## Fe₃Al₂Si (space group P3̄m1)
PBEsol results
lowest optical-branch frequency at the BZ center (negative for an imaginary mode): 214.8 cm⁻¹